Computed values

According to r2SCAN meta-GGA, the (100) BaPd2Sn2 surface in P4/nmm (t_film = 4.7 Å) has a mean nearest-neighbor separation of 2.742 Å, a film thickness t from the outermost nuclear positions of 2.705 Å and a closest atom–atom distance of 2.648 Å.
At the r2SCAN meta-GGA level, the (11-20) V3Ru4Zn surface in R-3m (t_film = 10.5 Å) shows a mean nearest-neighbor separation of 2.482 Å, a film thickness t from the outermost nuclear positions of 8.938 Å and a closest atom–atom distance of 2.396 Å.
At the r2SCAN meta-GGA level, the (010) Sr3In4Ge2 surface in C2/m (t_film = 4.6 Å) shows a mean nearest-neighbor separation of 2.856 Å, a film thickness t from the outermost nuclear positions of 2.967 Å and a closest atom–atom distance of 2.712 Å.
According to r2SCAN meta-GGA, the (11-20) surface of HfNbCN in P3m1 (7.8 Å film) has a mean nearest-neighbor separation of 2.128 Å, a film thickness t from the outermost nuclear positions of 6.286 Å and a closest atom–atom distance of 1.979 Å.
At the r2SCAN meta-GGA level, the (10-10) surface of Sc4Au3Ge in R-3m (5.5 Å film) shows a mean nearest-neighbor separation of 2.727 Å, a film thickness t from the outermost nuclear positions of 4.678 Å and a closest atom–atom distance of 2.669 Å.
According to r2SCAN meta-GGA, the (110) Ti2CoGa surface in P4/mmm (t_film = 7.8 Å) has a mean nearest-neighbor separation of 2.520 Å, a film thickness t from the outermost nuclear positions of 6.016 Å and a closest atom–atom distance of 2.450 Å.
At the r2SCAN meta-GGA level, the (001) surface of TiGa in I41/amd (19.2 Å film) shows a mean nearest-neighbor separation of 2.579 Å, a film thickness t from the outermost nuclear positions of 16.70 Å and a closest atom–atom distance of 2.480 Å.
At the r2SCAN meta-GGA level, the (10-10) MgScGa surface in P6_3/mmc (t_film = 4.1 Å) shows a mean nearest-neighbor separation of 2.820 Å, a film thickness t from the outermost nuclear positions of 3.039 Å and a closest atom–atom distance of 2.761 Å.
According to DFT (PBEsol), the (11-20) surface of SrIrCoO6 in P312 (10.1 Å film) has a mean nearest-neighbor separation of 1.880 Å, a film thickness t from the outermost nuclear positions of 9.868 Å and a closest atom–atom distance of 1.659 Å.
At the r2SCAN meta-GGA level, the (101) surface of RhCu5 in P4/mmm (10.0 Å film) shows a mean nearest-neighbor separation of 2.483 Å, a film thickness t from the outermost nuclear positions of 8.923 Å and a closest atom–atom distance of 2.442 Å.
According to HSE06 hybrid DFT, the (10-10) surface of 2H-CuAlO2 in P63/mmc (12.3 Å film) has a mean nearest-neighbor separation of 1.856 Å, a film thickness t from the outermost nuclear positions of 11.69 Å and a closest atom–atom distance of 1.809 Å.
According to r²SCAN+D3(BJ), a two-dimensional crystal of PtNb2Se6 in C2/m (1-layer slab) has a mean nearest-neighbor separation of 2.526 Å, an out-of-plane distance between the outermost atoms of 3.900 Å, a cell length a of 3.388 Å and a lattice parameter b of 18.88 Å.
According to DFT (PBEsol), the (010) Sn5Se6 surface in C2/m (t_film = 18.4 Å) has a mean nearest-neighbor separation of 2.774 Å, a film thickness t from the outermost nuclear positions of 16.34 Å and a closest atom–atom distance of 2.576 Å.
At the DFT (PBEsol) level, the (001) LaPtAl surface in Pnma (t_film = 11.7 Å) shows a mean nearest-neighbor separation of 2.682 Å, a film thickness t from the outermost nuclear positions of 10.74 Å and a closest atom–atom distance of 2.560 Å.
At the DFT (PBEsol) level, the (10-10) BaTlSb surface in P6_3mc (t_film = 12.6 Å) shows a mean nearest-neighbor separation of 3.136 Å, a film thickness t from the outermost nuclear positions of 11.37 Å and a closest atom–atom distance of 3.014 Å.
According to r2SCAN meta-GGA, the (001) RuAl12 surface in Im-3 (t_film = 11.2 Å) has a mean nearest-neighbor separation of 2.657 Å, a film thickness t from the outermost nuclear positions of 10.10 Å and a closest atom–atom distance of 2.580 Å.
At the HSE06+D3 level, a two-dimensional crystal of MgI2 in P3m1 (4-layer stack) shows a mean nearest-neighbor separation of 2.916 Å, an out-of-plane distance between the outermost atoms of 24.66 Å and an average interlayer distance d of 7.111 Å.
At the r2SCAN meta-GGA level, the (001) LiTiSi2O6 pyroxene surface (t_film = 7.4 Å) shows a mean nearest-neighbor separation of 1.672 Å, a film thickness t from the outermost nuclear positions of 6.488 Å and a closest atom–atom distance of 1.559 Å.
According to r²SCAN+D3(BJ), a sheet of Ga2TeS in P63mc (2 layers) has a mean nearest-neighbor separation of 2.462 Å, an out-of-plane distance between the outermost atoms of 12.86 Å and an average interlayer distance d of 8.126 Å.
According to r2SCAN meta-GGA, the (100) surface of Pt4Cu3Sn in I4/mmm (6.0 Å film) has a mean nearest-neighbor separation of 2.618 Å, a film thickness t from the outermost nuclear positions of 4.458 Å and a closest atom–atom distance of 2.572 Å.
At the r2SCAN meta-GGA level, the (110) YScIrZn surface in F-43m (t_film = 4.7 Å) shows a mean nearest-neighbor separation of 2.652 Å, a film thickness t from the outermost nuclear positions of 2.995 Å and a closest atom–atom distance of 2.564 Å.
At the r2SCAN meta-GGA level, the (11-20) HfZrNb2N4 surface in P3m1 (t_film = 6.1 Å) shows a mean nearest-neighbor separation of 2.100 Å, a film thickness t from the outermost nuclear positions of 4.680 Å and a closest atom–atom distance of 1.994 Å.
At the r2SCAN meta-GGA level, the (001) Cu6Zn5Ge surface in P2/m (t_film = 12.7 Å) shows a mean nearest-neighbor separation of 2.561 Å, a film thickness t from the outermost nuclear positions of 11.18 Å and a closest atom–atom distance of 2.532 Å.
According to r2SCAN meta-GGA, the (11-20) MgHfAs2 surface in R-3m (t_film = 9.5 Å) has a mean nearest-neighbor separation of 2.653 Å, a film thickness t from the outermost nuclear positions of 8.059 Å and a closest atom–atom distance of 2.568 Å.
According to r2SCAN meta-GGA, the (100) surface of Fe5Ga in Cmmm (3.9 Å film) has a mean nearest-neighbor separation of 2.430 Å, a film thickness t from the outermost nuclear positions of 2.392 Å and a closest atom–atom distance of 2.383 Å.
At the r2SCAN meta-GGA level, the (10-10) ZrPtSi surface in P6_3mc (t_film = 10.9 Å) shows a mean nearest-neighbor separation of 2.548 Å, a film thickness t from the outermost nuclear positions of 9.468 Å and a closest atom–atom distance of 2.368 Å.
According to r2SCAN meta-GGA, the (11-20) Sc4PtNi2Au surface in R-3m (t_film = 4.6 Å) has a mean nearest-neighbor separation of 2.550 Å, a film thickness t from the outermost nuclear positions of 2.438 Å and a closest atom–atom distance of 2.486 Å.
At the DFT (PBEsol) level, the (100) EuFCl surface in P4/nmm (t_film = 8.0 Å) shows a mean nearest-neighbor separation of 2.551 Å, a film thickness t from the outermost nuclear positions of 6.195 Å and a closest atom–atom distance of 2.359 Å.
According to r2SCAN meta-GGA, the (101) surface of CoNi5 in P4/mmm (9.5 Å film) has a mean nearest-neighbor separation of 2.393 Å, a film thickness t from the outermost nuclear positions of 8.560 Å and a closest atom–atom distance of 2.331 Å.
At the DFT (PBEsol) level, the (110) Rh4PdGa5 surface in P4/mmm (t_film = 8.4 Å) shows a mean nearest-neighbor separation of 2.547 Å, a film thickness t from the outermost nuclear positions of 6.593 Å and a closest atom–atom distance of 2.482 Å.
At the DFT (PBEsol) level, a thin film exposing the (100) face of HfTaSi (film thickness ~11 Å, plane indexed on the ordered lattice, Nb replacing the outermost Ta atoms) shows a mean nearest-neighbor separation of 2.678 Å, an out-of-plane distance between the outermost atoms of 9.584 Å and a nearest-neighbour distance from a substitution site to the rest of the slab of 2.683 Å.
At the r2SCAN meta-GGA level, the (001) Ta3WRu2 surface in Imma (t_film = 20.1 Å) shows a mean nearest-neighbor separation of 2.700 Å, a film thickness t from the outermost nuclear positions of 17.99 Å and a closest atom–atom distance of 2.553 Å.